| formula | space group | method | result |
|---|---|---|---|
| HfSnPtSe6 | R3, No. 146 | r2SCAN+rVV10 | calculated lowest direct bandgap 1.395 eV |
| PtRh3 | Cmmm, No. 65 | DFT (r2SCAN) | bulk modulus B0 280 GPa |